At the DD-PBE0 on HSE06 geometries level, a Pd_Al center in α-aluminum oxide (charge -2, spin 1/2, about C1 symmetry, nucleus: O with 3 Al at 1.80 to 1.92 Å and 1 Pd at 2.30 Å, 2.3 Å from the atom with the most spin) (remark: the sign means little, as η is near 1) shows a quadrupole coupling eQVzz/h of ¹⁷O of 2.27 MHz.

At the r²SCAN molecular dynamics level, a primary Al recoil in aluminium fluoride (AlF3) (α-AlF3 structure, bonded to 6 F, 176-atom cell at 0 K, kicked along [1 -0.14 -0.86 -0.18], 22° from pointing at a bonded neighbour, on a line that passes 0.5 Å from the F atom 4.1 Å ahead, one trajectory after a recoil of 56.3 eV) shows a distance of the struck atom from its site (at 35.99 fs) of 3.85 Å, a distance of the struck atom from its site (at 54.38 fs) of 4.23 Å, a distance of the struck atom from its site (at 81.07 fs) of 3.98 Å, a distance of the struck atom from its site (at 122.58 fs) of 4.07 Å, a distance of the struck atom from its site (at 181.69 fs) of 3.02 Å and a distance of the struck atom from its site (at 271.8 fs) of 2.53 Å.

At the RPBE on rescaled rev-vdW-DF2 geometries level, Sc_Si in CoSi(100) (Co/Si-terminated, site depth 0.6 Å) (remark: the same calculation in rev-vdW-DF2 missed its lab check on pure metals; the clean slab may be magnetic) shows a substitution energy (Sc taken from solid Sc, Si returned to solid Si) of 0.08 eV.

According to r²SCAN, the P_Si–Cl_C complex in 4H-silicon carbide (4H polytype, charge +2, Cs symmetry, local vibrational mode: the 2nd highest of 3, mostly of atoms other than the defect's P, in a phonon gap) has a share of the mode's kinetic energy (on a C 1.81 Å from the defect's P, the higher in share of 2 such) of 0.35, a share of the mode's kinetic energy (on a C 1.81 Å from the defect's P, the lower in share of 2 such) of 0.29, a share of the mode's kinetic energy (on a Si 2.43 Å from the defect's P, the higher in share of 2 such) of 0.08, a share of the mode's kinetic energy (on a Si 2.43 Å from the defect's P, the lower in share of 2 such) of 0.06 and a share of the mode's kinetic energy (on the defect's P) of 0.04.

According to r²SCAN, polar orthorhombic (Pca21) Hf0.5Zr0.5O2 with Sc on 6.25% of the cation sites and Cl on 3.12% of the anion sites (stress-free, one quasi-random Hf15Zr15Sc2O62Cl2 cell, uniform polarization reversal with oxygen crossing the cation planes, through Pbcm) (remark: the same calculation in r2SCAN+rVV10 missed its lab check; real films switch at far lower fields) has an intrinsic coercive field from the path's steepest slope (forward) of 14.7 MV/cm and an intrinsic coercive field from the path's steepest slope (backward) of 14.2 MV/cm.

At the rev-vdW-DF2 level, the band of the O-H stretch of OH bonded to Hf (the highest in wavenumber of 3 such; one mode per cell) at the reacting site before the step Hf-O-H* + InMe3 → Hf-O-InMe2* + CH4 (earlier: HfCl4 binds at O-H and loses Cl as HCl, then H2O replaces the grafted group's Cl with OH, releasing HCl (three times)) on alpha-cristobalite SiO2 (101) surface carrying 4.9 × 10¹⁴ single silanols/cm² (1.6 nm² cell) (remark: not checked against measurements) shows an infrared intensity (per cell, field normal to the surface) of 99 km/mol.

At the r²SCAN level, Si on La's site next to a vacancy of La in hexagonal La2O3 [P-3m1] (charge -2, C1 but nearly Cs symmetry, local vibrational mode: the 3rd highest of 5) (remark: its lab check passed, but had no case like this) shows a harmonic wavenumber of 816 cm-1 and a harmonic wavenumber (³⁰Si in place of ²⁸Si at the defect's Si) of 804 cm-1.

At the r²SCAN level, an In atom (bonded to 6 O; 3.93 Å from the defect) at an O vacancy holding one H (charge +1; as H on metal; the missing O was bonded to 2 In, 1 Ga and 1 Zn; nearest metals Ga at 2.1 Å, In at 2.2 Å, Zn at 2.3 Å, In at 2.9 Å and Ga at 3.5 Å) in amorphous In-Ga-Zn-O (In:Ga:Zn = 2:3:1) (remark: such values missed their lab check, which had only other elements; a learned potential made the glass) shows a quadrupole coupling C_Q of ¹¹⁵In of -158 MHz and a field-gradient asymmetry η of 0.28.

At the r²SCAN level, a Zn atom (bonded to 4 O at 1.94 to 2.07 Å) in a-Ga-Zn-O (cation ratio Ga:Zn = 2:1) (defect-free, quenched sample 4) (remark: such values missed their lab check; a learned potential made the glass) shows a quadrupole coupling C_Q of ⁶⁷Zn of 25.2 MHz and a field-gradient asymmetry η of 0.81.

At the HSE06 level, an interfacial N dangling bond backed by three Ga, with F added, in Si3N4 on the polar faces of GaN (1.0 Å into the GaN from interface 2, the N face, (000-1), of GaN against Si3N4) (remark: one site in one model; the passivant doesn't stay bonded at the defect; the defect moves or rebonds away from this site; its depth differs with its charge; this method missed its lab check) shows an isotropic N-14 hyperfine coupling of the atom with the most spin (charge state -1) of 36.1 MHz.

At the r²SCAN level, interstitial H in the SiO2/Ge(001) interface region (1.0 Å into the amorphous SiO2 from interface 2, bonded to 1 O at charge +1, bonded to 1 Ge at charge -1, Fermi level at the VBM of Ge, against H2 molecules) (remark: one site in one model; its rebonding leaves an atom further out short of a bond; its depth differs with its charge; not checked against measurements) shows a formation energy (charge -1) of 1.13 eV.

At the r²SCAN+rVV10 level, the 8-formula-unit CaTiO3 perovskite supercell with 4 Nd substituted for Ca and 4 Al for Ti (one quasi-random cell, stress-free, space group P1, pseudocubic axes a ≤ b ≤ c) (remark: not checked against measurements; the perovskite cell's tilts and polarity may come from its cation order; the cell is polar, so this may be a frozen ferroelectric's response; includes local shifts around the defects) shows an ionic polarization from formal charges of 2.0 μC/cm².